When Sc(CH3NC(CH3)NCH2)Cp2 adsorbed on Sc/Si-terminated ScSi(010) (axes c < a < b) is calculated with rev-vdW-DF2 (remark: the program warned about an electronic state), the adsorbate net charge from Bader charge analysis is -1.30 e, the adsorption-induced work function shift Δφ for a surface area of 1.6 nm² per adsorbate is -0.11 eV and the wavenumber of the stiffest harmonic adsorbate mode is 3205 1/cm.
We ran rev-vdW-DF2 on Mo(CH₂CHCH) on the (110) surface of molybdenum and found that its adsorbate net charge from Bader charge analysis is -1.00 e, its adsorption-induced work function shift Δφ for a surface area of 1.12 nm² per adsorbate is -0.66 eV and its wavenumber of the stiffest harmonic adsorbate mode is 3035 1/cm.